With r²SCAN+rVV10 shifted to the HSE06 gap, we obtain for C24H24Cl2CuN8O10 [P-1] a long-wavelength refractive index of 1.76, a high-frequency dielectric constant of 3.11, a n at 589 nm of 1.81, a long-wavelength refractive-index anisotropy of 0.427, a birefringence (λ = 589 nm) of 0.496 and a ν$_d$ of 20. Calculations on hexagonal NbPdCu [P$\bar{6}$m2] with r2SCAN yield an interband ε$_2$ at 0.5 eV of 41, an interband ε$_2$ at 0.75 eV of 27, an interband ε$_2$ at 1 eV of 25, an interband ε$_2$ at 1.25 eV of 26, an interband ε$_2$ at 1.5 eV of 31 and an interband ε$_2$ at 2 eV of 21. With r²SCAN+rVV10, we obtain for CsRb2ThI8 [P2/m] a DOS-weighted average of E − E$_F$ over occupied Th 5f states of -2.20 eV, a number of 5p electrons per iodine atom in filled states of 5.4 and a DOS-weighted average of E − E$_F$ over occupied I 5p states of -2.51 eV. Calculations on Sr2RhH7 [C2/c] with r²SCAN+SOC yield an electronic band gap at the r2SCAN+SOC level of 2.95 eV. Calculations on rhombohedral Y$_3$Rh$_7$Zn$_2$ [R$\bar{3}$m] with r2SCAN yield a G-modulus of 58.1 GPa, an E of 156 GPa, a negative ratio of transverse to axial strain of 0.34, a ρ$_{calc}$ of 9.10 g/cc, a modulus of hydrostatic compression of 163 GPa and a universal elastic anisotropy index of 0.56. Calculations on hexagonal LiDySn [P6$_3$mc] with r2SCAN yield an atomic volume of 23.0 Å3/atom. With r²SCAN+U+rVV10, we obtain for triclinic Co(H$_3$PO$_4$)$_2$(H$_2$PO$_4$)$_2$ [P$\bar{1}$] a number of 3d electrons per cobalt atom in filled states of 7.2, a centroid of the occupied Co 3d PDOS (E$_{VBM}$ = 0) of -2.09 eV, a number of 1s electrons per hydrogen atom in filled states of 0.4, a centroid of the occupied H 1s PDOS (E$_{VBM}$ = 0) of -8.41 eV, a number of 3p electrons per phosphorus atom in filled states of 1.1 and a centroid of the occupied P 3p PDOS (E$_{VBM}$ = 0) of -6.44 eV. With r2SCAN, we obtain for orthorhombic Y$_2$RhPtGa$_4$ [Amm2] (remark: metallic, and in good metals electrons carry most of the heat) a Pugh ratio (K/G) of 2.31, a speed of longitudinal sound waves of 4.50 km/s, a transverse elastic wave velocity v$_t$ of 2.36 km/s, a Debye-averaged speed of sound of 2.64 km/s, a θ$_D$ of 298 K and a minimum phonon thermal conductivity of 0.74 W/(m K).